Within rev-vdW-DF2//r2SCAN+rVV10, the reaction [C11H19O2]* + Hf(NMe2)4 → NMe2* + [C11H19O2]Hf(NMe2)3* (Hf(NMe2)4 = tetrakis(dimethylamido)hafnium) at a full inhibitor layer of 2,2,6,6-tetramethyl-3,5-heptanedione (enol) (bound by Hthd → C11H19O2* + ½ H2; 1.9 per nm²) on bare Ru(0001) (1.57 nm² cell) (remark: not checked against measurements; from a constrained structure, not a true saddle) is found to have a ΔE‡ relative to the separated reactants of 2.98 eV and an energy barrier with respect to the adsorbed state of 3.55 eV.